Compound & Case & Functional & Remark & Shortest bond length Al-O [Å] & Longest bond length Al-O [Å] & Bond length Al-O (to the adsorbate) [Å] \\
\hline
bare α-Al2O3(0001) & surface Al atom (bonded to 3 O, and to O of the adsorbate; 0.4 Å above the adsorbate-free surface's top heavy atom) beside reacted HCOOH (split into CHO2 (on Al) and H (on O)), coverage 0.73 per nm² & r2SCAN+rVV10 & other products may be lower & 1.73 & 1.75 & 1.80 \\